According to r2SCAN, Mg on Hf's site next to interstitial H in monoclinic HfO2 (P21/c) (net spin 1 μB at charge -2 and 0 μB at charge -3, in a metastable form at charge -2) (remark: one charge is never the lowest (negative U); the pair isn't bound at some charges; such energies were too low in their lab check) has a vertical optical transition energy for electron ionization at q = -3 of 3.71 eV.